Compound	Space group	Theory	Volume [Å³ per atom]
half-Heusler ZrNiGe	F-43m, #216	MS-PBEl	16.7
TaPtGe	P21/m	r2SCAN	16.2
CaCuAsF	P4/nmm, #129	PBEsol	16.0
Ga2Al2NP3	R3m, #160	HSE06	17.7
Cs2PdTe2	C2/m, #12	TPSS	39.5
CuGa2PSe2	I-4m2	HSE06	21.5
Na3LuCl6	R-3, #148	PBEsol	25.6
Ag3SiTe4	I-42m, #121	r²SCAN+D3(BJ)-ATM	30.1